Simulation summary

Calculations on MgB2C2 (Pnnm) with Meep, on r2SCAN with the gap of HSE06 yield an extinction ratio of the wire-grid polarizer at 193 nm of 21.7 dB and a WGP transmittance T at λ = 193 nm of 28 %.
Calculations on Fe15GaGe4 (P4/mmm) with r2SCAN+DMFT at 600 K with a fixed double counting, paramagnetic, from the conductivity under 0.5 eV yield a plasma energy from the DMFT conductivity integrated up to 0.5 eV of 4.34 eV.
Calculations on a (001) slab of Sc4TeS2 (Cmcm) with r2SCAN+rVV10 yield a surface energy γ of 1.08 J m⁻².
With r²SCAN, we obtain for LaZnSn (P63/mmc) a formation energy of -0.77 eV/atom.
With r2SCAN+rVV10, we obtain for double perovskite Sr2ScNbO6 (P21/c) a calculated density of 5.23 g/cc, a decomposition energy (negative if stable) of -68 meV/atom and a crystal binding energy relative to isolated atoms of 6.68 eV/atom.
With r²SCAN, we obtain for LuAgTe2 (P3m1) a K_0 of 48 GPa.
With r²SCAN, we obtain for Hf4CoGa (P4/mcc) a G of 33 GPa and an E of 92 GPa.
Calculations on NaSnSbTe3 (P3m1) with HSE06 yield a magnetic moment of 0.00 μB per atom.